{"compound": "Ru2Pt", "space_group": "C2/m", "system": "[001]–[010] shear strain: +6.75%", "method": "r2SCAN", "DOS within ~0.2 eV of EF [states/eV per atom]": 0.909, "E(ε) − E(0) [meV/atom]": 27.27, "shear stress [GPa]": 9.130}
{"compound": "LuAgH2F2", "space_group": "R3m", "method": "r²SCAN+D4", "me* [m_e]": 0.58}
{"compound": "InAlO3", "space_group": "Cm", "system": "-2.25% uniaxial strain along [001]", "method": "PW91", "remark": "doubtful", "directional harmonic mean hole mass ⟨1/mh*⟩⁻¹ [m_e]": 5.834}
{"compound": "In2AlN3", "space_group": "P3m1", "system": "+2% (0001) biaxial strain", "method": "PBE", "cell volume per atom [Å³ per atom]": 14.5}